First-principles data

## low-density a-InGaZnO4 model with ρ = 5.24 g·cm⁻³, O atom (bonded to 2 In and 2 Zn; 3.82 Å from the defect) at an O vacancy (charge 0; the missing O was bonded to 1 In, 1 Ga and 1 Zn; nearest metals Ga at 1.5 Å, In at 1.9 Å, Zn at 3.0 Å, Zn at 3.4 Å and Zn at 3.7 Å)
r2SCAN results
remark: not checked against measurements; a learned potential made the glass; with the core hole its sign may differ
O 1s XPS binding energy shift (initial-state approximation) referenced to the mean of all O sites in the defect-free film: -0.05 eV
defect-induced initial-state shift in the O 1s binding energy of the same atom: 0.06 eV